We ran DFT (PBEsol) on NaNiAsO₄ in R3̄ and found that its net magnetic moment is 0.00 μB/atom.
When Gd₃CoGe₂ in Pnma is calculated with r2SCAN meta-GGA, the bulk modulus is 72 GPa.
We ran r2SCAN meta-GGA on rock-salt HoBi and found that its shear modulus is 38 GPa and its Young's modulus is 94 GPa.
When T2-MgAl2C2 in P-3m1 is calculated with HSE06 hybrid DFT, the least vertical distance from the electrons' band to the next, near its edge, in HSE06, up to 5 eV is 2.06 eV.
When Tb₆PdSe₅ in C2/m is calculated with r2SCAN meta-GGA, the density is 8.31 g/cm³, the energy above competing phases is -21 meV/atom and the states at Fermi level is 0.29 per eV per atom.
We ran r2SCAN meta-GGA on VAl in Cmmm and found that its volume is 14.5 Å³/atom.
When Te₂O₃F₂(101) in P1̄ is calculated with r2SCAN+rVV10, the surface energy is 0.43 J/m2.
When Sc8C5 in R-3m is calculated with r2SCAN+rVV10, the volume is 16.1 Å³/atom.
We ran r2SCAN meta-GGA on LaCu₅Sn in P6₃/mmc and found that its bulk modulus is 108 GPa.
We ran HSE06+D3 on BiInSe₃ in R3m and found that its formation energy is -0.53 eV/atom.
When Cu₂BeGeS₄ in I4̄ is calculated with HSE06 hybrid DFT, the computed band gap is 2.18 eV.
When the (111) surface of La2ZnO4 in Cmce is calculated with r2SCAN meta-GGA, the surface energy is 0.92 J/m2.